Computed values

| formula | symmetry | case | functional | result |
|---|---|---|---|---|
| cubic Cu | Fm-3m, cubic | W_Cu-H_i pair, 108-site supercell, 3.23 Å apart, sharing 3 host neighbours, H beside 6 Cu | r2SCAN | change in relaxation volume upon pair formation 0.2 Å3; maximum displacement d_max of the host atoms 0.06 Å; Bader charge on W 0.55 e; minimum W-Cu distance 2.54 Å; distance of the tungsten atom from its nominal lattice position 0.05 Å; Bader charge on H -0.26 e |
| cubic Al | Fm-3m, cubic | Si_Al-N_i pair, 108-site supercell, 1.78 Å apart, sharing no host neighbours, N beside 3 Al | r2SCAN | change in relaxation volume upon pair formation -1.5 Å3; maximum displacement d_max of the host atoms 0.11 Å; Bader charge on Si -0.67 e; minimum Si-Al distance 2.69 Å; distance of the silicon atom from its nominal lattice position 0.18 Å; Bader charge on N -2.44 e |